DFT results

formula; symmetry; case; theory; result
orthorhombic ordered Sn0.5Si0.5O2; Cmmm; on the lattice of SnGeO4; PBE; "mean nearest-neighbour distance 1.917 angstrom; average distance from the Si site to its 6 nearest neighbors 1.904 angstrom"
tetragonal ordered Ge0.5Si2.5N4; I-4; +1.6% biaxial strain in the (001) plane, other dimensions held; PBEsol; "mean nearest-neighbour distance 1.768 angstrom; shortest Si–neighbor distance in the first coordination shell 1.751 angstrom; maximum distance from Si to its first-shell neighbors 1.780 angstrom"
molybdenum ditelluride (MoTe2); -; 2D sheet; PBEsol; "mean nearest-neighbour distance 2.713 angstrom; out-of-plane distance between the outermost atoms 3.617 angstrom; a-axis lattice constant 3.502 angstrom; average distance from the Te site to its 3 nearest neighbors 2.713 angstrom"
monoclinic ordered CoGe0.5Si0.5; P21; +4.5% shear strain between [001] and [010]; PBE; "mean nearest-neighbour distance 2.338 angstrom; shortest Co–neighbor distance in the first coordination shell 2.301 angstrom; maximum distance from Co to its first-shell neighbors 2.892 angstrom"
ferroelectric orthorhombic hafnia; -; -2.4% uniaxial strain along [010], other dimensions held; PBEsol; "mean nearest-neighbour distance 2.032 angstrom; shortest O–neighbor distance in the first coordination shell 2.001 angstrom; maximum distance from O to its first-shell neighbors 2.192 angstrom"
rhombohedral ordered AgGa0.25Al1.75; R3m; on the lattice of Cu4GaAl7; PBEsol; "mean nearest-neighbour distance 2.477 angstrom; average distance from the Ag site to its 8 nearest neighbors 2.480 angstrom"
tetragonal InSc2N3; I4/mmm; on the lattice of YSc2N3; PBE; "mean nearest-neighbour distance 2.260 angstrom; average distance from the In site to its 6 nearest neighbors 2.358 angstrom"
PtCu2Al3; P4/mmm; +3.38% shear strain between [001] and [100]; r2SCAN; "mean nearest-neighbour distance 2.568 angstrom; shortest Pt–neighbor distance in the first coordination shell 2.604 angstrom; maximum distance from Pt to its first-shell neighbors 3.102 angstrom"